Q: What does r2SCAN give for V_O with added N near the a-HfO2/a-In2O3 interface (a-HfO2 side of interface 1, d = 0.0 Å) (remark: one site in one model; the defect moves or rebonds away from this site; includes a wider rearrangement of the stack; its depth differs with its charge; the same calculation in HSE06 missed its lab check)?
A: The transition level above valence band of amorphous In2O3 (+5/+4) is 0.49 eV.